Simulation summary

We ran r2SCAN meta-GGA on a tellurium-on-bromine substitution in a sheet of rhodium bromide (sublattice concentration 1/24) (remark: doubtful) and found that its ionization potential is 6.37 eV.
We ran HSE06 hybrid DFT on the (11-20) facet of KBiSTe in R3m, No. 160 (6.4 Å thick film) and found that its ionization potential is 4.77 eV.